First-principles data

formula  symmetry  case  functional  average first-neighbour Mo–Se interatomic distance [Å]  average first-neighbour Mo–Te interatomic distance [Å]
Mo(Se₁₋ₓTeₓ)₂ (x = 0.25)  #194  random solid solution  r²SCAN+rVV10  2.53  2.71